DFT results

MS0 gives CaTaNO₂ (P4mm) a formation energy per atom of -2.44 eV atom⁻¹. MACE-MPA-0 (machine-learned potential) predicts that Nb₆RhNi (Pm-3) has a formation energy per atom of -0.19 eV atom⁻¹. GGA-PBEsol predicts that MgHf₄InN₂ (P-6m2) has a formation energy per atom of -1.03 eV atom⁻¹. PET-MAD-S 1.6 (machine-learned potential) gives Na₂GaI₃ (Immm) a formation energy per atom of -1.19 eV atom⁻¹. optB88-vdW predicts that ordered PbSnS₁.₅Se₀.₅ (R3m) has a formation energy per atom of -0.64 eV atom⁻¹. r2SCAN+rVV10 predicts that Fe₂Ga₂S₅ (P-3m1) (remark: not the ground state) has a formation energy per atom of -0.70 eV atom⁻¹. HSE06 gives Sr2CrO2Cl2 (I4/mmm) (remark: not the ground state) a formation energy per atom of -2.54 eV atom⁻¹. HSE06+D3(BJ) gives 1T-TiSe2 (P-3m1) a formation energy per atom of -1.29 eV atom⁻¹. GGA-PBEsol gives CsRbScInO₄ (P2/m) a formation energy per atom of -2.09 eV atom⁻¹. PET-MAD-S 1.6 (machine-learned potential) predicts that ordered AlAs₀.₂Sb₀.₈ (I-4m2) has a formation energy per atom of -0.31 eV atom⁻¹. r²SCAN gives Rb₄HIBr₂ (P2/m) a formation energy per atom of -1.53 eV atom⁻¹. GGA-PBEsol gives ScTlSnBr₆ (P312) a formation energy per atom of -1.35 eV atom⁻¹. RPA@r2SCAN gives LaAuSn (F-43m) a formation energy per atom of -0.87 eV atom⁻¹. LDA gives Au₂TiAl (Fm-3m) a formation energy per atom of -0.50 eV atom⁻¹. MACE-MPA-0+D3(BJ) (machine-learned potential) gives indium orthotantalate (InTaO₄) (I4₁/a) a formation energy per atom of -2.46 eV atom⁻¹. HSE06 predicts that CsRbThGeS₄ (P2/m) has a formation energy per atom of -1.38 eV atom⁻¹.